Calculated properties

* ordered Sc₀.₅Al₀.₅N in P3m1, no. 156: PBEsol (remark: without LO-TO splitting) highest-frequency Γ mode without LO–TO splitting 745 cm^-1
* Pd2Si in Fm-3m: PBE (remark: without LO-TO splitting) highest-frequency Γ mode without LO–TO splitting 310 cm^-1